{"formula": "Pd2InF8", "sg": "C2/m", "case": "+0.5% uniaxial strain along [010]", "xc": "DFT-LDA", "theoretical VBM–CBM gap [eV]": 0.00}
{"formula": "Sr2PdPtAs2", "sg": "Pc", "xc": "HSE", "theoretical VBM–CBM gap [eV]": 0.00}
{"formula": "LiAg2NbSe4", "sg": "P-42m, no. 111", "xc": "HSE", "theoretical VBM–CBM gap [eV]": 2.02}
{"formula": "Ga4P2AsSb", "sg": "P3m1", "case": "-1% uniaxial strain along [1-100]", "xc": "HSE", "theoretical VBM–CBM gap [eV]": 0.27}
{"formula": "Ga2AlBSb4", "sg": "P-42m", "xc": "SCAN+rVV10", "remark": "doubtful: the gap is so narrow that the bands may be crossed or inverted", "theoretical VBM–CBM gap [eV]": 0.08}
{"formula": "Zn2SnGeP4", "sg": "I-4", "xc": "r²SCAN", "theoretical VBM–CBM gap [eV]": 1.40}
{"formula": "BaInP", "sg": "P3m1, no. 156", "xc": "PBEsol+D3(BJ)", "theoretical VBM–CBM gap [eV]": 0.33}
{"formula": "MgHg2Zn2Te5", "sg": "R3m, no. 160", "xc": "DD-r²SCANH+SOC", "theoretical VBM–CBM gap [eV]": 0.91}